First-principles data

HSE06@PBE run on Ca2ZnO3 (No. 71), under biaxial strain of +1.2% in the (001) plane finished: calculated energy band gap = 4.08 eV
rev-vdW-DF2 run on TaNbO4 (Pmmm), +1% uniaxial strain along [010] finished: calculated energy band gap = 0.00 eV